{"compound": "pyrite-type OsTe2", "method": "HSE06+D3", "formation energy [eV per atom]": -0.3}
{"compound": "ceria (CeO2)", "space_group": "Fm-3m, no. 225", "system": "r2SCAN-optimized structure", "method": "RPA", "formation energy [eV per atom]": -3.7, "experimental value": "formation enthalpy = -1088.7 kJ/mol (298 K)"}
{"compound": "C15 PrPt2", "method": "r2SCAN-L", "formation energy [eV per atom]": -1.1}
{"compound": "Re3B", "space_group": "Cmcm, no. 63", "method": "r2SCAN", "formation energy [eV per atom]": -0.2}
{"compound": "ZnMn2O4", "space_group": "I4_1/amd, no. 141", "method": "optB86b-vdW", "formation energy [eV per atom]": -1.8, "experimental value": "formation enthalpy = -1337 kJ/mol (hetaerolite, 298.15 K)"}
{"compound": "Mn3O4", "space_group": "I41/amd", "method": "LAK", "formation energy [eV per atom]": -2.2, "experimental value": "formation enthalpy = -1387 kJ/mol (298 K)"}
{"compound": "LiV3O8", "space_group": "P2_1/m, no. 11", "method": "vdW-DF2", "formation energy [eV per atom]": -2.6}
{"compound": "Zr3Al", "space_group": "Pm-3m, no. 221", "method": "RPBE", "formation energy [eV per atom]": -0.3}